[r2SCAN+U] orthorhombic Sr₂FeGaO₅ (space group Ima2): heat of formation = -2.55 eV atom⁻¹
[r2SCAN+rVV10] α-zinc metaphosphate: heat of formation = -2.26 eV atom⁻¹ [expt.: ZnP2O6 (phase not stated): formation enthalpy -497.9 kcal/mol, or -2.399 eV/atom (single crystal, 298.15 K)]
[r2SCAN meta-GGA] tetragonal Ba₃EuBr₄F₄ (space group P4mm): heat of formation = -3.39 eV atom⁻¹
[HSE06 hybrid DFT] monoclinic Na₃AgCu₂O₆ (space group C2/m): calculated Eg^dir = 2.60 eV
[GGA-PBE] trigonal MnCrSbO₆ (space group P312): V/N = 10.4 A^3/atom
[r2SCAN meta-GGA] Tm2S3 (space group R-3): density ρ = 5.75 g/cm^3, signed distance to the hull of all other phases (positive above) = 18 meV per atom [expt.: Tm2S3 (phase not stated): density 6.27 g/cm³ (pycnometry)]
[r2SCAN meta-GGA] B13C2 (space group R-3m): heat of formation = -0.09 eV atom⁻¹
[r2SCAN+U] rhombohedral Ni₂O₃ (dinickel trioxide) (space group R3̄c): V/N = 9.6 A^3/atom